DFT results

| Formula | Case | Method | Remark | Result |
|---|---|---|---|---|
| cleavage reaction N₂H₄(a) → 2 NH₂(a) on the CO-covered Mo(110) facet (7.1 CO per square nanometre) | surface cell area 1.12 nm² | r²SCAN+rVV10//rev-vdW-DF2 | not checked against measurements | energy of reaction with all species adsorbed separately -2.21 eV |
| dissociation of adsorbed Al(CH₃CH(CH₂)CH₃)Cl into adsorbed Al(CH₃CH(CH₂)CH₃) and adsorbed Cl on the Al-terminated Ni₂Al₃(101̄1) surface | - | optB88-vdW//rev-vdW-DF2 | this method puts whole depositions too far uphill | energy of reaction with all species adsorbed separately -0.48 eV |
| TiN(111), with a full layer of O in the places of the next N, and H on one O in three | reaction O-H* + TiCl4 → O-TiCl3* + HCl (first ligand exchange), 0.93 nm² cell | r²SCAN+rVV10 | not checked against measurements; a structure isn't fully relaxed | energy change on going from the separated reactants to the separated products -0.28 eV; product desorption energy 0.40 eV |
| the reaction (MeCp)* + O* → cyclo[C(CH2)CHCHCHCH]* + OH* on Rh(100) | - | RPBE//rev-vdW-DF2 | not checked against measurements | energy of reaction with all species adsorbed separately -0.36 eV |
| amorphous Hf₂Si₂O₅N₂ network | reaction Si-N + HCl → Si-Cl + H-N of one molecule with one Si-N bond, one site selected as typical, initial bond length 1.7 Å, attacked Si linked to 2 O and 2 N, leaving-group N to 3 Si at 122° and 123° to the bond being broken | r²SCAN+rVV10 | this method missed its lab check on reaction energies; a learned potential made the glass; other bonds change too; the search is unsure in glasses with a metal; the molecule splits at another bond first | reaction energy ΔE referenced to the isolated molecule and the bare glass, negative if favorable 2.77 eV |
| α-cristobalite SiO₂(101) surface with 4.9 single silanol groups/nm² | reaction O-Ta(NMe2)4* → O-Ta(NMe2)2(NMeCH2)* + HNMe2 (hydrogen transfer between ligands; following O-H* + Ta(NMe2)5 → O-Ta(NMe2)4* + HNMe2; the grafted Ta is bonded to one O of the surface), 1.63 nm² supercell | HSE06-D3(BJ)//r²SCAN+rVV10 with a ωB97M-V cluster correction | not checked against measurements | reaction energy to the separated products 1.20 eV; surface reaction energy before desorption of the gaseous product 0.68 eV; gaseous product desorption energy 0.53 eV |
| conversion of the ring species cyclo[C(O)CH₂CH₂CCHCH₂CH₂CH]* to cyclo[C(O)CCH₂CH₂CHCCH₂CH₂]* with release of H* onto Pt(111) | - | RPBE//rev-vdW-DF2 | not checked against measurements | energy of reaction with all species adsorbed separately 0.09 eV |
| amorphous SiOCN with 11% H (modelled as Si40O40N18C10H14) | reaction Si-C + CH3OH → Si-OCH3 + H-C of one molecule with one Si-C bond, at one 1.86 Å bond picked as typical, with the attacked Si bonded to 2 O, 1 N and 1 C, and the leaving C to 2 H and 2 Si at angles of 109°, 110° and 112° to the bond | rev-vdW-DF2 on r²SCAN+rVV10 geometries | the same calculation in r2SCAN+rVV10 missed its lab check on reaction energies; the glass is a bond-switching model; other bonds change too | reaction energy ΔE referenced to the isolated molecule and the bare glass, negative if favorable 1.46 eV |
| H-terminated InN(0001̄) apart from the reaction site | reaction CH3* + H* → CH4(g) (recombinative desorption) at two neighbouring top atoms (N-CH3 and N-H), fractional H surface coverage 0.75, slab supercell with 1.30 nm² surface area per side | RPBE//r²SCAN+rVV10 | not checked against measurements; its electronic state is in doubt | ΔE_r to the adsorbed product state, prior to desorption 3.16 eV; product desorption energy -0.07 eV |
| Pd(111) at a terrace loading of 1.0 Br/nm² | etch step *Pd + *Br → PdBr(g) (the Pd is an adatom, and takes Br from the terrace), 1.05 nm² surface cell | RPBE//r²SCAN+rVV10 | not checked against measurements; its electronic state is in doubt | reaction energy with the products still adsorbed 0.03 eV |
| splitting of chemisorbed NiCl₂ into adsorbed NiCl and a chlorine adatom on Al-terminated NiAl(100) | - | optB88-vdW//rev-vdW-DF2 | this method puts whole depositions too far uphill | energy of reaction with all species adsorbed separately -0.17 eV |
| SiCl₄* → SiCl₃* + Cl* on Si-terminated tetragonal WSi₂(112) with 14.5 preadsorbed Si atoms/nm² | surface cell area 1.24 nm² | r²SCAN+rVV10//rev-vdW-DF2 | not checked against measurements; an adsorbed state may be short-lived; the surface itself rearranges; the search may have missed a lower arrangement of the layer | energy of reaction with all species adsorbed separately -1.69 eV |
| Ir(acac) + H → Ir + Hacac, all species adsorbed, on Ir(100) | Hacac: acetylacetone (enol), acac: acetylacetonate | RPBE//rev-vdW-DF2 | this method puts whole depositions too far uphill | energy of reaction with all species adsorbed separately 0.17 eV |
| the reaction SiH3CH3* → CH3* + SiH3* on Si-terminated MnP-type RhSi(011) (axes b < a < c) precovered with 4.4 CH2CHCH2 per nm² | 1.58 nm² cell | r²SCAN+rVV10//rev-vdW-DF2 | not checked against measurements; the layer rearranges into a higher form than its reference, and a lower one may exist | energy of reaction with all species adsorbed separately -0.44 eV |
| the reaction CHCC* → CH* + C2* on Sc/Si-terminated ScSi(010) (axes c < a < b) | - | rev-vdW-DF2 | not checked against measurements | energy of reaction with all species adsorbed separately 0.28 eV |
| the reaction MoI4* + SiH3* → MoI3* + SiH3I* on Si-terminated Mo5Si3(110) | - | r²SCAN+rVV10//rev-vdW-DF2 | this method puts whole depositions too far uphill | energy of reaction with all species adsorbed separately -1.30 eV |